Calculated properties

rev-vdW-DF2 run on reaction AlH3(N(CH3)3)* → AlH2(N(CH3)3)* + H* on Ir(111) precovered with 2.5 Me-amd per nm², 1.61 nm² cell, Me-amd: N,N'-dimethylacetamidinate finished: r(Al···H) of the scissile bond in the transition structure = 2.59 Å, absolute value of the transition-state imaginary frequency, frozen slab = 333 1/cm, net Bader charge of the adsorbate at the transition state = 1.32 e, ZPE difference between transition state and initial state = -0.07 eV